First-principles data

SrGa2O4 [P21], V on Ga's site, site 2a at 0.22 0.67 0.72 | r2SCAN with HSE06 band edges (remark: further charges may be stable) | free-to-bound emission linewidth at 300 K (hole capture in charge state +1) 0.75 eV
CuIn2PSe2 [I-4m2] | HSE06 with spin–orbit coupling | intrinsic Seebeck coefficient along the a axis at 600 K -478 uV/K | intrinsic Seebeck coefficient along the a axis at 900 K -306 uV/K | thermopower S (undoped, c direction, 600 K) -512 uV/K | thermopower S (undoped, c direction, 900 K) -344 uV/K
I41md NbAs(001) on P4/mmm TiAl(101) | r2SCAN+rVV10 (remark: the work of separation and contact potential missed their lab checks) | work of separation W_sep 2.47 J/m2 | contact potential difference Φ(film) − Φ(substrate) 0.04 eV
Sr2VN3 [C2/c], point defect Si_{V}, in the growth that favours it most | r2SCAN with HSE06 band edges | charge-state 0 formation energy (EF at the VB maximum) 0.88 eV
rhombohedral perovskite LaAlO3, Ca_{La}-Si_{Al} pair | hybrid DFT (HSE06) | complex binding energy for p-type limit, EF = Ev (energy cost of separating the pair) -0.10 eV | complex binding energy for EF = Ev + Eg/2 (energy cost of separating the pair) 0.15 eV | complex binding energy for n-type limit, EF = Ec (energy cost of separating the pair) 0.15 eV
Bi2Te2Se/antimonene heterobilayer | r2SCAN+rVV10 with HSE06 band edges (remark: unreliable, as it has next to no gap) | conduction-band edge of the top layer above that of the bottom layer -1.618 eV
Sn(100) on Mo2C(101) (ζ-Fe2N structure) | r2SCAN+rVV10 | work of separation W_sep 2.25 J/m2 | work of adhesion (capped at twice the metal surface energy) 1.19 J/m2 | equilibrium contact angle 0 °
Ba2Pt2Cu [Immm] | DFT (r2SCAN) | Vzz(Pt) 33.9 ×10²¹ V/m² | EFG asymmetry (Pt) 0.79